{"compound": "Ti5As3", "space_group": "#62", "method": "r2SCAN+rVV10", "elongation of the equilibrium crystal shape": 1.09, "equilibrium morphology flatness": 1.08, "surface area fraction of the dominant form on the equilibrium crystal shape [%]": 26, "area-averaged γ of the equilibrium crystal shape (ECS) [J m-2]": 1.719, "ΔEf (5 nm particle) [eV per atom]": -0.790, "equilibrium morphology sphericity": 0.95}
{"compound": "Sc5In2O2", "space_group": "#74", "method": "r²SCAN", "remark": "with most of the surface rearranged", "elongation of the equilibrium crystal shape": 1.04, "equilibrium morphology flatness": 1.017, "surface area fraction of the dominant form on the equilibrium crystal shape [%]": 46, "area-averaged γ of the equilibrium crystal shape (ECS) [J m-2]": 1.06, "ΔEf (5 nm particle) [eV per atom]": -1.526, "equilibrium morphology sphericity": 0.94}
{"compound": "Ta2Nb3O12", "space_group": "Pbcn", "method": "r²SCAN", "remark": "with most of the surface rearranged", "elongation of the equilibrium crystal shape": 1.05, "equilibrium morphology flatness": 1.13, "area-averaged γ of the equilibrium crystal shape (ECS) [J m-2]": 0.716, "ΔEf (5 nm particle) [eV per atom]": -2.751}
{"compound": "Bi6WO12", "space_group": "R-3", "method": "r2SCAN+rVV10", "elongation of the equilibrium crystal shape": 1.42, "equilibrium morphology flatness": 1, "surface area fraction of the dominant form on the equilibrium crystal shape [%]": 33, "area-averaged γ of the equilibrium crystal shape (ECS) [J m-2]": 0.53, "ΔEf (5 nm particle) [eV per atom]": -1.528, "equilibrium morphology sphericity": 0.92}
{"compound": "GdCuSb2", "space_group": "P4/nmm", "method": "r2SCAN+rVV10", "elongation of the equilibrium crystal shape": 1, "equilibrium morphology flatness": 1.05, "surface area fraction of the dominant form on the equilibrium crystal shape [%]": 19, "area-averaged γ of the equilibrium crystal shape (ECS) [J m-2]": 0.99, "ΔEf (5 nm particle) [eV per atom]": -0.547, "equilibrium morphology sphericity": 0.97}
{"compound": "CsCd4As3", "space_group": "#123", "method": "r2SCAN+rVV10", "elongation of the equilibrium crystal shape": 1, "equilibrium morphology flatness": 1.6, "area-averaged γ of the equilibrium crystal shape (ECS) [J m-2]": 0.45, "ΔEf (5 nm particle) [eV per atom]": -0.253, "equilibrium morphology sphericity": 0.89}
{"compound": "CaAl2O4", "space_group": "#11", "method": "r2SCAN+rVV10", "elongation of the equilibrium crystal shape": 1.21, "equilibrium morphology flatness": 1.033, "surface area fraction of the dominant form on the equilibrium crystal shape [%]": 25, "area-averaged γ of the equilibrium crystal shape (ECS) [J m-2]": 1.46, "ΔEf (5 nm particle) [eV per atom]": -3.271, "equilibrium morphology sphericity": 0.88}
{"compound": "Fe7Al12", "space_group": "#2", "method": "r²SCAN", "elongation of the equilibrium crystal shape": 1.06, "equilibrium morphology flatness": 1.04, "surface area fraction of the dominant form on the equilibrium crystal shape [%]": 10, "area-averaged γ of the equilibrium crystal shape (ECS) [J m-2]": 1.765, "ΔEf (5 nm particle) [eV per atom]": -0.042, "equilibrium morphology sphericity": 0.96}
{"compound": "Mn2SiO4", "space_group": "#62", "method": "r2SCAN+U", "elongation of the equilibrium crystal shape": 1.038, "equilibrium morphology flatness": 1.27, "surface area fraction of the dominant form on the equilibrium crystal shape [%]": 20, "area-averaged γ of the equilibrium crystal shape (ECS) [J m-2]": 1.06, "ΔEf (5 nm particle) [eV per atom]": -2.431, "equilibrium morphology sphericity": 0.94}
{"compound": "Ti6C5", "space_group": "C2/m", "method": "r2SCAN+rVV10", "elongation of the equilibrium crystal shape": 1.01, "equilibrium morphology flatness": 1.01, "surface area fraction of the dominant form on the equilibrium crystal shape [%]": 62, "area-averaged γ of the equilibrium crystal shape (ECS) [J m-2]": 2.31, "ΔEf (5 nm particle) [eV per atom]": -0.778, "equilibrium morphology sphericity": 0.83}
{"compound": "Zn2SiO4", "space_group": "#61", "method": "r²SCAN", "remark": "with most of the surface rearranged", "elongation of the equilibrium crystal shape": 1.18, "equilibrium morphology flatness": 1.24, "surface area fraction of the dominant form on the equilibrium crystal shape [%]": 30, "area-averaged γ of the equilibrium crystal shape (ECS) [J m-2]": 0.94, "ΔEf (5 nm particle) [eV per atom]": -2.127, "equilibrium morphology sphericity": 0.892}
{"compound": "Cu2SnSe2S", "space_group": "#36", "method": "r2SCAN+rVV10", "elongation of the equilibrium crystal shape": 1.01, "equilibrium morphology flatness": 1.229, "surface area fraction of the dominant form on the equilibrium crystal shape [%]": 30, "area-averaged γ of the equilibrium crystal shape (ECS) [J m-2]": 0.44, "ΔEf (5 nm particle) [eV per atom]": -0.260, "equilibrium morphology sphericity": 0.89}
{"compound": "Ca3Ni4Ge4", "space_group": "I-43m", "method": "r²SCAN", "elongation of the equilibrium crystal shape": 1, "equilibrium morphology flatness": 1, "area-averaged γ of the equilibrium crystal shape (ECS) [J m-2]": 1.21, "ΔEf (5 nm particle) [eV per atom]": -0.412, "equilibrium morphology sphericity": 0.98, "proportion of the equilibrium crystal habit covered by {100} faces [%]": 1}
{"compound": "Sc2NpO6", "space_group": "#136", "method": "r²SCAN", "elongation of the equilibrium crystal shape": 1.24, "equilibrium morphology flatness": 1, "surface area fraction of the dominant form on the equilibrium crystal shape [%]": 33, "area-averaged γ of the equilibrium crystal shape (ECS) [J m-2]": 1.17, "ΔEf (5 nm particle) [eV per atom]": -3.384, "equilibrium morphology sphericity": 0.94}
{"compound": "CuAl2-type AgIn2", "method": "r2SCAN+rVV10", "elongation of the equilibrium crystal shape": 1.04, "equilibrium morphology flatness": 1, "area-averaged γ of the equilibrium crystal shape (ECS) [J m-2]": 0.80, "ΔEf (5 nm particle) [eV per atom]": 0.085, "equilibrium morphology sphericity": 0.98, "proportion of the equilibrium crystal habit covered by {001} faces [%]": 1.8}
{"compound": "V4AlC3 MAX phase", "space_group": "P63/mmc", "method": "r²SCAN", "elongation of the equilibrium crystal shape": 1.21, "equilibrium morphology flatness": 1, "surface area fraction of the dominant form on the equilibrium crystal shape [%]": 43, "area-averaged γ of the equilibrium crystal shape (ECS) [J m-2]": 2.359, "ΔEf (5 nm particle) [eV per atom]": -0.407, "equilibrium morphology sphericity": 0.92}